{"compound": "strontium sulfite (SrSO3)", "space_group": "P21/m", "system": "(0 1 0)-oriented surface, t_film = 7.9 Å", "method": "DFT (LDA)", "electron affinity [eV]": 2.1}
{"compound": "antiferroelectric potassium cyanide", "system": "(0 0 1)-oriented surface, t_film = 5.3 Å", "method": "DFT-HSE06", "electron affinity [eV]": 0.8}
{"compound": "hafnium tin oxide (HfSnO4)", "system": "(001) surface slab, around 10 Å in thickness, indices relative to the ordered structure's axes, outermost O exchanged for S", "method": "DFT-HSE06", "electron affinity [eV]": 5.4}
{"compound": "gallium aluminum nitride (Ga2Al5N7)", "space_group": "C2/m", "system": "(1 0 0)-oriented surface, t_film = 9.1 Å", "method": "HSE12s", "remark": "doubtful: the cells may differ in a second way, such as a distortion that only some of them made, so their differences needn't come from the stated change", "electron affinity [eV]": 2.4}
{"compound": "Sn2Pb2SeTe3", "space_group": "C2/m", "system": "(1 0 0)-oriented surface, t_film = 14.5 Å", "method": "BEEF-vdW", "electron affinity [eV]": 4.3}
{"compound": "InGa2Al2Sb5", "space_group": "Cm", "system": "(010) surface, 6.6 Å film", "method": "optPBE-vdW", "electron affinity [eV]": 4.7}
{"compound": "ZnCu2SiS3Se", "space_group": "Cm", "system": "(0 1 0)-oriented surface, t_film = 14.8 Å", "method": "DFT-HSE06", "electron affinity [eV]": 3.7}
{"compound": "MgBaAsF", "system": "(100) surface slab, around 11 Å in thickness, indices relative to the ordered structure's axes, outermost As exchanged for P", "method": "HISS", "electron affinity [eV]": 2.0}
{"compound": "rubidium hexafluororuthenate(V) (RbRuF6)", "space_group": "R-3m", "system": "(11-20)-oriented surface, t_film = 3.9 Å", "method": "DFT-PBEsol", "electron affinity [eV]": 6.2}
{"compound": "lead(II) selenide (PbSe)", "space_group": "P63/mmc", "system": "(11-20)-oriented surface, t_film = 4.2 Å", "method": "DFT-HSE06", "electron affinity [eV]": 3.4, "lab value": "PbSe (Fm-3m): electron affinity = 4.2 eV"}
{"compound": "francium rubidium copper telluride (FrRbCu2Te2)", "space_group": "Cm", "system": "(0 1 0)-oriented surface, t_film = 8.7 Å", "method": "DFT-r2SCAN", "electron affinity [eV]": 2.1}
{"compound": "cesium strontium manganese bromide (Cs2SrMnBr6)", "space_group": "P-3m1", "system": "(10-10)-oriented surface, t_film = 6.7 Å", "method": "HISS", "electron affinity [eV]": 1.4}
{"compound": "Pb3CdSeTe3", "space_group": "Cm", "system": "(010) surface, 4.4 Å film", "method": "DFT-r2SCAN", "electron affinity [eV]": 3.2}
{"compound": "rubidium potassium iodide (Rb4KI5)", "space_group": "I4/mmm", "system": "(1 1 0)-oriented surface, t_film = 14.5 Å", "method": "DFT-HSE06", "electron affinity [eV]": 1.5}
{"compound": "Cd5S2SeTe2", "space_group": "Cm", "system": "(0 1 0)-oriented surface, t_film = 4.3 Å", "method": "DFT (LDA)", "electron affinity [eV]": 3.8}
{"compound": "barium vanadium nitride (BaVN3)", "space_group": "Cmcm", "system": "(1 0 0)-oriented surface, t_film = 4.2 Å", "method": "MS0", "electron affinity [eV]": 2.6}
{"compound": "Ga3NP2", "space_group": "Imm2", "system": "(0 1 0)-oriented surface, t_film = 10.9 Å", "method": "r2SCAN+rVV10", "electron affinity [eV]": 4.7}
{"compound": "strontium scandium bismuth oxide (Sr2ScBiO6)", "space_group": "R-3", "system": "(11-20)-oriented surface, t_film = 11.6 Å", "method": "HSEsol", "electron affinity [eV]": 4.1}
{"compound": "cadmium zinc telluride (Cd3Zn2Te5)", "space_group": "Cm", "system": "(0 1 0)-oriented surface, t_film = 8.9 Å", "method": "DFT-HSE06", "electron affinity [eV]": 3.4}
{"compound": "CsO2Cl", "space_group": "Cmcm", "system": "(1 0 0)-oriented surface, t_film = 9.7 Å", "method": "DFT-r2SCAN", "electron affinity [eV]": 2.0}
{"compound": "BaZnGe", "space_group": "P63/mmc", "system": "(11-20) surface, 4.4 Å film", "method": "DFT-PBEsol", "electron affinity [eV]": 2.5}
{"compound": "YSeO3F", "space_group": "P21/m", "system": "(0 1 0)-oriented surface, t_film = 10.5 Å", "method": "DFT-PBEsol", "electron affinity [eV]": 3.0}
{"compound": "calcium ruthenium hydride (Ca2RuH6)", "space_group": "Fm-3m", "system": "(1 1 1)-oriented surface, t_film = 12.3 Å", "method": "DFT-HSE06", "electron affinity [eV]": 0.9}
{"compound": "cobalt vanadium oxide (CoVO4)", "space_group": "C2/m", "system": "(1 0 0)-oriented surface, t_film = 5.5 Å", "method": "DFT-HSE06", "electron affinity [eV]": 5.9}